DFT results

## B2PS (space group P-3m1, no. 164)
r²SCAN+rVV10 results
volumetric mass density: 2.76 g/cm3
cohesive energy (E_coh): 5.23 eV/atom
total DOS at the Fermi energy: 0.067 per eV per atom

## CeTaC2 (space group R-3m)
r²SCAN results
volumetric mass density: 10.50 g/cm3
E_compound − E_competing phases: 24 meV atom⁻¹
cohesive energy (E_coh): 7.32 eV/atom
total DOS at the Fermi energy: 0.52 per eV per atom

## HoCrO4 (space group I4_1/a, no. 88)
r²SCAN+U results
volumetric mass density: 6.75 g/cm3
E_compound − E_competing phases: 10 meV atom⁻¹

## Zn2Nb2Te5 (space group P1)
r²SCAN+rVV10 results
volumetric mass density: 6.62 g/cm3
E_compound − E_competing phases: 75 meV atom⁻¹
cohesive energy (E_coh): 3.74 eV/atom
total DOS at the Fermi energy: 0.26 per eV per atom

## Ba3MgTe4 (space group P2_1/m, no. 11)
r²SCAN results
volumetric mass density: 4.96 g/cm3
E_compound − E_competing phases: 19 meV atom⁻¹
cohesive energy (E_coh): 3.95 eV/atom

## CoZr2Ta2N6 (space group Pmmn, no. 59)
r²SCAN results
volumetric mass density: 9.45 g/cm3
cohesive energy (E_coh): 6.86 eV/atom
total DOS at the Fermi energy: 0.154 per eV per atom

## MgScSbO5 (space group C2/c, no. 15)
r²SCAN+rVV10 results
volumetric mass density: 4.94 g/cm3
E_compound − E_competing phases: 114 meV atom⁻¹
cohesive energy (E_coh): 5.52 eV/atom

## SrCu2Sn2Bi4 (space group P2_1/m, no. 11)
r²SCAN results
volumetric mass density: 8.33 g/cm3
E_compound − E_competing phases: 72 meV atom⁻¹
cohesive energy (E_coh): 2.97 eV/atom
total DOS at the Fermi energy: 0.34 per eV per atom